| Crystal | Space group | System | Method | Work function [eV] |
|---|---|---|---|---|
| (211) Zr5Ga3 surface | I4/mcm, No. 140 | - | r2SCAN | 3.34 |
| (131) Y6GaSe3S2 surface | C2/m, No. 12 | - | r2SCAN+rVV10 | 2.84 |
| (001) HfTiSi surface | I4/mmm, No. 139 | - | r2SCAN | 3.37 |
| (012) Zr2CuAs surface | P2_1/m, No. 11 | - | r2SCAN | 3.86 |
| UCoGe | Pnma | (210) surface | r2SCAN | 3.41 |
| SbAs2TeSe2 | P-3m1 | (0001) surface | r2SCAN+D4 | 4.41 |
| (101) Sc4Se2S3 surface | C2/m, No. 12 | - | r2SCAN | 3.57 |
| (001) VWO4 surface | Pbcn, No. 60 | - | r2SCAN | 4.72 |
| FeCo | Fd-3m | (331) surface | r2SCAN | 4.45 |
| (101) HfZn2Al surface | P4/mmm, No. 123 | - | r2SCAN | 4.08 |
| (10-14) Sc2AsSe surface | R-3m, No. 166 | - | PBEsol | 3.46 |
| Fe2Pt3 | Fdd2 | (010) surface | r2SCAN | 4.51 |
| (116) Li3CuAg4 surface | I4/mmm, No. 139 | - | r2SCAN | 3.38 |
| (001) SrNi2Cd surface | Pmma, No. 51 | - | r2SCAN | 3.15 |
| (31-2) Mg5Au4Ge surface | C2/m, No. 12 | - | r2SCAN | 4.07 |
| (20-21) NiAs-type TiAs surface | P6_3/mmc, No. 194 | - | r2SCAN | 3.87 |
| (105) NaPb4Se5 surface | Immm, No. 71 | - | r2SCAN+rVV10 | 5.01 |
| Lu2Au2Sn | P4/mbm | (210) surface | r2SCAN | 3.75 |
| (210) Ir2BeAl surface | Fm-3m, No. 225 | - | r2SCAN | 4.63 |
| Ce5Sn3 | I4/mcm | (112) surface | r2SCAN+rVV10 | 3.30 |
| (110) Hf3TaRu4 surface | P4/mmm, No. 123 | - | r2SCAN | 4.47 |
| (121) CaRhAu surface | Imma, No. 74 | - | r2SCAN | 3.55 |
| Hf2Ti3Si4 | P21/c | (30-2) surface | r2SCAN | 3.98 |
| (10-10) Hf4AlC2N surface | P6_3mc, No. 186 | - | r2SCAN | 3.56 |
| (110) La2Al2Sn surface | P4/mbm, No. 127 | - | r2SCAN | 3.70 |
| (10-12) La5Si3 surface | P6_3/mcm, No. 193 | - | r2SCAN+rVV10 | 3.00 |
| (001) Ta2Au surface | P4_2/mnm, No. 136 | - | r2SCAN | 4.27 |
| (211) Nb2B surface | I4/mcm, No. 140 | - | r2SCAN | 4.32 |
| (210) CaZn11 surface | I4_1/amd, No. 141 | - | r2SCAN | 4.06 |
| (010) Cu2GeSeS2 surface | Imm2, No. 44 | - | r2SCAN | 4.64 |
| (10-1) WMn8Ni9Al18 surface | C2/m, No. 12 | - | r2SCAN | 4.59 |
| (01-18) Ti3Ru4Si surface | R-3m, No. 166 | - | r2SCAN | 4.53 |